First-principles data

With PBE, we obtain for Ti3Ni3BSi2 (space group P-62m) (remark: doubtful: it includes the strain energy of another functional's geometry) an enthalpy of mixing ΔH_mix from the P-62m end members Ti6BSi2 and Ni6BSi2 of 148.4 meV atom⁻¹.